Computed values

Calculations on substitutional O on the N site in β-trisilicon tetranitride (on the N site with 3 Si neighbours at a mean 1.74 Å, net spin 1 μB at charge -2 and 0 μB at charge -3, in a metastable form at charge -2) with HISS (remark: it has rearranged away from the named sites; one charge is never the lowest (negative U)) yield a configuration-coordinate difference ΔQ between the q = -2 and q = -3 equilibrium geometries of 1.47 amu^½ Å and a largest single-atom relaxation between charge states -2 and -3 of 0.19 angstrom.
With r2SCAN, we obtain for Ir on Hf's site in monoclinic HfO2 (space group P21/c) (net spin 0 μB at charge -1 and 1 μB at charge -2) (remark: one charge is never the lowest (negative U)) a configuration-coordinate difference ΔQ between the q = -1 and q = -2 equilibrium geometries of 15.57 amu^½ Å and a largest single-atom relaxation between charge states -1 and -2 of 1.04 angstrom.
Calculations on N at an interstitial site in 4H-carborundum (net spin 1 μB at charge 0 and 0 μB at charge -1, in a metastable form at charge -1) with HSE06 yield a configuration-coordinate difference ΔQ between the q = 0 and q = -1 equilibrium geometries of 2.12 amu^½ Å and a largest single-atom relaxation between charge states 0 and -1 of 0.38 angstrom.
Calculations on Pb on Si's site in alpha-quartz SiO2 (space group P3221) (net spin 1 μB at charge -1 and 0 μB at charge -2) with HSE06 yield a configuration-coordinate difference ΔQ between the q = -1 and q = -2 equilibrium geometries of 10.99 amu^½ Å and a largest single-atom relaxation between charge states -1 and -2 of 1.10 angstrom.